a-Si₂N₂O (1.7 NH₂ nm⁻², 3.4 OH nm⁻², 3.4 NH nm⁻²), etch step (*N)(*O)2Si(NH2) + HCl(g) → (*N)(*O)SiCl(NH2) + *OH (HCl breaking the Si-O back bond), cleavage of the 1.63 Å bond of the Si initially coordinated by O at 1.63 and 1.64 Å and N at 1.71 and 1.72 Å, cell area 1.18 nm²; RPBE//r2SCAN+rVV10 (remark: r2SCAN+rVV10 missed its lab check on barriers; a higher saddle may lie on the way; a proton is already shared or passed in the adsorbed state; its edge-sharing tetrahedra may be unusually reactive; one patch of a glass that a learned potential made; one site of one small amorphous model; the saddle covers only a later part of the step; the surface is metastable, as it has a lower form); forward barrier from the adsorbed state: 1.33 eV
GaP(110) slab, otherwise clean, reaction Ga(C2H5)2* → GaC2H5* + H* + C2H4(g) (β-hydride elimination; the group's β H atom goes to a surface Ga atom that is three or more bonds from its site) at two bonded surface atoms (Ga-H and P-Ga(C2H5)2), slab area 1.25 nm² per cell; RPBE//r2SCAN+rVV10 (remark: not checked against measurements); activation energy: 1.35 eV; E_a,rev (from adsorbed products): 0.61 eV; effective activation barrier E_eff (maximum height of any state above any preceding state, desorption included): 1.35 eV
a-CaMgSi₂O₆, reaction Mg-O + NH3 → Mg-NH2 + H-O of one molecule with one Mg-O bond, at one 2.19 Å bond picked as typical, with the attacked Mg bonded to 6 O, and the leaving O to 1 Si, 2 Mg and 1 Ca at angles of 93°, 113° and 138° to the bond; rev-vdW-DF2 on r2SCAN+rVV10 geometries (remark: barely checked against measurements; a learned potential made the glass; other bonds change too; probably about 0.2 eV too low, to judge by coupled cluster on molecules; the search is unsure in glasses with a metal; includes the molecule's move from another atom, where it may react more easily); ΔE‡ relative to the molecule's lowest minimum beside the bond: 1.82 eV
bare (0001) face of hexagonal-phase La₂O₃, etch step CH3F(g) → CH3 (on 1 O) + F (on 3 La), with the surface's La-O formed (CH3F breaking its C-F bond), supercell cross-section 1.20 nm²; rev-vdW-DF2//r2SCAN+rVV10 (remark: not checked against measurements); forward barrier from the adsorbed state: 1.84 eV; TS energy relative to isolated reactants: 1.48 eV; activation energy of the reverse reaction: 2.90 eV
hydroxylated TiO₂ (anatase) (001), 4.7 terminal OH/nm^2, reaction O-TiI3* + H2O → O-TiI2(OH)* + HI (co-reactant's ligand exchange; following O-H* + TiI4 → O-TiI3* + HI; the grafted Ti is bonded to one O and one OH of the surface), periodic surface cell, 1.28 nm²; RPBE//r2SCAN+rVV10 (remark: r2SCAN+rVV10 missed its lab check on barriers; a higher saddle may lie on the way; the barrier may be largely the molecule's release from another site; the saddle covers only part of the step); E_a (relative to the adsorbed state): 0.63 eV; E_TS relative to separated reactants: 0.35 eV; reverse activation barrier with an intermediate as starting state: 0.67 eV; ΔE‡_overall, largest rise from any state to a subsequent one, desorption step included: 0.63 eV
hydroxylated m-ZrO₂ ((1̄11)) with surface densities of 2.3 terminal OH, 2.3 bridging OH and 2.3 H₂O per nm², reaction O-H* + SiH3(NiPr2) → O-SiH3* + HNiPr2 (first ligand exchange), periodic surface cell, 1.33 nm²; ωB97M-V//r2SCAN+rVV10 (remark: r2SCAN+rVV10 missed its lab check on barriers; other bonds change too); E_a (relative to the adsorbed state): 0.17 eV; E_TS relative to separated reactants: -0.85 eV; activation energy of the reverse reaction starting from the adsorbed products: 0.50 eV
low-cristobalite SiO₂(101) carrying 4.9 single (Q³) SiOH groups per 100 Å², reaction O-SiH3* + MeOH → O-SiH2(OMe)* + H2 (co-reactant's ligand exchange; following O-H* + SiH3(NiPr2) → O-SiH3* + HNiPr2; the grafted Si is bonded to one O of the surface), slab area 1.63 nm² per cell; r2SCAN+rVV10 (remark: this method missed its lab check on barriers; a higher saddle may lie on the way); forward barrier from the adsorbed state: 1.36 eV; TS energy relative to isolated reactants: 0.55 eV; E_a,rev (from adsorbed products): 1.93 eV
β-Si₃N₄(0001) (NH₂: 6.0/nm², NH: 6.0/nm²), reaction Al-N-H* + Si2Cl6 → Al-N-Si(SiCl3)Cl2* + HCl (next cycle's ligand exchange; following N-H* + AlMe3 → N-AlMe2* + CH4 and then N-AlMe2* + NH3 → N-AlMe(NH2)* + CH4 and then N-AlMe(NH2)* + NH3 → N-Al(NH2)2* + CH4; the grafted Al is bonded to one N and two NH2 of the surface; SiCl3 = trichlorosilyl), slab area 1.50 nm² per cell; rev-vdW-DF2//r2SCAN+rVV10 (remark: r2SCAN+rVV10 missed its lab check on barriers; a higher saddle may lie on the way); forward barrier from the adsorbed state: 1.38 eV; TS energy relative to isolated reactants: -0.28 eV; E_a,rev (from adsorbed products): 1.06 eV
otherwise clean AlAs(001)-c(4×4)β, reaction C(CH3)3* → H* + CH2C(CH3)2(g) (β-hydride elimination; the group's β H atom goes to a surface As atom that is two bonds from its site) at the two atoms of one dimer (As-C(CH3)3 and bare As), dimer located midway along its block, lateral cell area 1.28 nm²; r2SCAN+rVV10 (remark: not checked against measurements; a higher saddle may lie on the way; the saddle covers only part of the step); activation barrier: 1.36 eV; activation energy of the reverse reaction starting from the adsorbed products: 0.38 eV
bare Rh(111), reaction AlMe2(OiPr) → AlMe(OiPr)* + Me* (dissociative adsorption), 0.99 nm² cell; r2SCAN+rVV10 (remark: this method missed its lab check on barriers; a higher saddle may lie on the way; no saddle was found; r2SCAN+rVV10's magnetism here may be an artefact); activation barrier from the start of the path: 0.00 eV
clean Y₂O₃(111), bixbyite (D5_3) structure, ligand transfer O* + Hacnac → O-H* + acnac* (acnac = 4-iminopent-2-en-2-olate), which hands acnac to a top Y atom (originally bonded to 5 O), 1.94 nm^2 surface supercell; ωB97M-V//r2SCAN+rVV10 (remark: not checked against measurements; the ligand ends on another atom); activation energy E_a, referenced to the adsorbed state: 0.14 eV; transition state energy with respect to the separated reactants: -1.85 eV; E_a,rev: 0.78 eV; maximum energy climb along the reaction path, from any state to a later one: 0.14 eV
I-Ge(100) surface (2×1, 1 I on each dimer atom), etch step (*Ge)2(*GeI)GeI + HCl(g) → (*Ge)2GeICl + *GeHI (HCl breaking the Ge-Ge dimer bond), supercell cross-section 1.28 nm²; r2SCAN+rVV10 (remark: this method missed its lab check on barriers); forward barrier from the adsorbed state: 2.23 eV; TS energy relative to isolated reactants: 2.03 eV; activation energy of the reverse reaction: 0.99 eV
clean InAs(001)-(2×4)β2, reaction PH3(g) → PH2* + H* (dissociative adsorption) at the two atoms of one dimer (bare As and bare As), first-layer dimer, supercell area 2.96 nm²; rev-vdW-DF2//r2SCAN+rVV10 (remark: r2SCAN+rVV10 missed its lab check on barriers); E_a (relative to the adsorbed state): 1.39 eV; E_TS relative to separated reactants: 0.89 eV; reverse activation barrier with an intermediate as starting state: 1.29 eV
clean tetragonal SrTiO₃(001) with TiO₂ as the outermost layer, etch step ClF3(g) → Cl (on 2 O) + 3 F (each on 1 Ti) (ClF3 breaking its Cl-F bond), 1.21 nm^2 surface supercell; HSE06-D3(BJ)//r2SCAN+rVV10 (remark: not checked against measurements; a lower path may exist); activation energy E_a, referenced to the adsorbed state: 0.00 eV; transition state energy with respect to the separated reactants: -2.10 eV; E_a,rev: 3.60 eV
rutile-structured GeO₂ (110) surface without adsorbates, etch step Cl2(g) → Cl (on 1 Ge) + Cl (on 1 O) (Cl2 breaking its Cl-Cl bond), supercell cross-section 1.07 nm²; rev-vdW-DF2//r2SCAN+rVV10 (remark: not checked against measurements; sensitive to the slab's thickness); forward barrier from the adsorbed state: 0.69 eV; TS energy relative to isolated reactants: 0.15 eV; activation energy of the reverse reaction: 0.68 eV; ΔE‡_overall (maximum of E_j − E_i with state j after state i): 0.69 eV
hydrogen-free silicon oxycarbide glass with 9 atomic percent carbon (simulated as Si₄₂C₁₀O₆₄), reaction Si-C + CH3OH → Si-OCH3 + H-C of one molecule with one Si-C bond, at the bond with the most stable TS found; r2SCAN on r2SCAN+rVV10 geometries (remark: barely checked against measurements; the glass is a bond-switching model; probably about 0.2 eV too low, to judge by coupled cluster on molecules); ΔE‡ relative to the molecule's lowest minimum beside the bond: 0.81 eV
monolayer WSe2, etch step ClF3(g) → ClF2 (near the surface, with no covalent bond to it) + F (on 1 Se), where the ClF2 is held as an anion (ClF3 breaking its Cl-F bond), supercell cross-section 1.51 nm²; r2SCAN+rVV10 (remark: not checked against measurements); forward barrier from the adsorbed state: 0.23 eV; TS energy relative to isolated reactants: -0.22 eV; activation energy of the reverse reaction: 0.42 eV
otherwise hydrogen-covered, 2×1-reconstructed (001) surface of silicon, reaction CH3* + H* → CH4(g) (recombinative desorption) at facing atoms of two dimer rows (Si-CH3 and Si-H), slab area 2.36 nm² per cell; r2SCAN+rVV10 (remark: this method missed its lab check on barriers); activation energy: 2.90 eV; E_a,rev (from adsorbed products): 0.90 eV
bare Pt(111) facet, reaction MoOCl4 → MoOCl3* + Cl* (dissociative adsorption), periodic surface cell, 1.07 nm²; r2SCAN+rVV10 (remark: this method missed its lab check on barriers; a barrierless path may exist; a higher saddle may lie on the way; its electronic state is in doubt; the path was followed in a higher electronic state; the saddle covers only a later part of the step); activation barrier from the start of the path: 0.14 eV; E_TS relative to separated reactants: -2.63 eV; overall barrier height, largest energy difference between any state and a later, higher one: 0.14 eV
hydroxylated (0001) surface of wurtzite-type ZnO, bearing 5.6 bridging OH groups per square nanometre, reaction O-In(NMe2)2* + H2O → O-In(NMe2)(OH)* + HNMe2 (co-reactant's ligand exchange; following O-H* + In(NMe2)3 → O-In(NMe2)2* + HNMe2; the grafted In is bonded to one O and one OH of the surface), periodic surface cell, 1.08 nm²; r2SCAN+rVV10 (remark: this method missed its lab check on barriers; a barrierless path may exist; the polar slab has an unscreened field; the reference surface relaxed to a lower form); barrier height with respect to an intermediate: 0.11 eV; E_TS relative to separated reactants: -1.14 eV; reverse activation barrier with an intermediate as starting state: 0.27 eV; ΔE‡_overall, largest rise from any state to a subsequent one, desorption step included: 1.44 eV
fluorinated m-HfO₂(1̄11) with 18.3 F/nm², ligand transfer F* + SiF2Cl2 → Cl* + SiF3Cl, which hands Cl to a top Hf atom (originally bonded to 5 F and 3 O), 1.31 nm^2 surface supercell; HSE06-D3(BJ)//r2SCAN+rVV10 (remark: r2SCAN+rVV10 missed its lab check on barriers; the barrier may be largely the molecule's release from another site; the starting site has a lower form; the surface is metastable, as it has a lower form); activation energy E_a, referenced to the adsorbed state: 1.10 eV; transition state energy with respect to the separated reactants: 0.51 eV; E_a,rev (from the adsorbed products): 0.68 eV
otherwise H-covered 3C-SiC(001)-2×1, reaction H2O(g) → OH* + H* (dissociative adsorption) at the two atoms of one dimer (bare Si and bare Si), periodic surface cell, 1.52 nm²; rev-vdW-DF2//r2SCAN+rVV10 (remark: r2SCAN+rVV10 missed its lab check on barriers); E_a (relative to the adsorbed state): 0.35 eV; E_TS relative to separated reactants: -0.76 eV; reverse reaction barrier: 2.85 eV
clean (2×2)-reconstructed GaAs(111)B surface, reaction Ga(C2H5)3(g) → Ga(C2H5)2* + C2H5* (dissociative adsorption) at two atoms of one trimer (bare As and bare As), periodic surface cell, 1.66 nm²; HSE06-D3(BJ)//r2SCAN+rVV10 (remark: r2SCAN+rVV10 missed its lab check on barriers); E_a (relative to the adsorbed state): 1.44 eV; E_TS relative to separated reactants: 0.42 eV; overall barrier height, largest energy difference between any state and a later, higher one: 1.44 eV
hydroxylated α-Al₂O₃(0001), with 15.3 bridging OH per nm², reaction O-H* + O-Al(NMe2)2* → (O)2Al(NMe2)* + HNMe2 (later ligand exchange; following O-H* + Al(NMe2)3 → O-Al(NMe2)2* + HNMe2; the grafted Al is bonded to one O and one OH of the surface), slab area 1.37 nm² per cell; rev-vdW-DF2//r2SCAN+rVV10 (remark: r2SCAN+rVV10 missed its lab check on barriers); E_a from the initial state of the path: 0.23 eV; E_a,rev (from adsorbed products): 0.53 eV